DFT results

* clean monoclinic HfO2(001) surface, surface Hf atom (bonded to 6 O; 0.8 Å below the adsorbate-free surface's top heavy atom) beside intact adsorbed CHF3, adsorbed at a surface density of 0.95 × 10¹⁴ per cm²: PBEsol ΔSCF on r2SCAN+rVV10 geometries (remark: its lab check passed, but had no case like this; the surface is metastable, as it has a lower form; its calibration, in a metal, may not carry over; a bond of the surface opens; less sure for a transition metal in a compound) binding energy Eb of the hafnium 4f7/2 level with respect to the vacuum level of the surface without adsorbates (calibrated to one measured line) 21.59 eV